Calculated properties

According to r2SCAN, HfGeBr₄Cl₂ in P1 has a G of 5 GPa and a Young's modulus (Y) of 12 GPa.
According to r2SCAN, BaAgCuSiTe4 in Cc has a G of 17 GPa and a Young's modulus (Y) of 45 GPa.
At the r2SCAN level, CsB₁₂N₁₂(N₃) in P1 shows a G of 62 GPa and a Young's modulus (Y) of 151 GPa.
At the r2SCAN level, Sc8Sb2TeSeI8 in P2/m shows a G of 11 GPa and a Young's modulus (Y) of 27 GPa.
According to r2SCAN, KFe₂Te₂ in Cmmm has a G of 16 GPa and a Young's modulus (Y) of 42 GPa.
According to r2SCAN, AuTaO₃ in C2/m has a G of 31 GPa and a Young's modulus (Y) of 82 GPa.
At the r2SCAN level, Mo4TcSiB2 in Fmm2 shows a G of 129 GPa and a Young's modulus (Y) of 338 GPa.
According to r2SCAN, Mg₁₃GeO₁₂ in P6₃/mmc has a G of 119 GPa and a Young's modulus (Y) of 282 GPa.
At the r2SCAN level, CaLaO2 in Fd-3m shows a G of 67 GPa and a Young's modulus (Y) of 170 GPa.
At the r2SCAN level, Zr₆Al₃BC₇ in R3m shows a G of 143 GPa and a Young's modulus (Y) of 347 GPa.
At the r2SCAN level, Cs₄VSe₄ in P4₂/nmc shows a G of 5 GPa and a Young's modulus (Y) of 14 GPa.
According to PBEsol, ScGeO in P4/nmm has a G of 51 GPa and a Young's modulus (Y) of 132 GPa.